## AlNb4C3 MAX phase, I at infinite dilution
r2SCAN results
heat of solution of I on C's site: 7.49 eV
heat of solution of I on C's site at saturation: 8.36 eV
change of volume by one atom of I on C's site: 19.6 Å³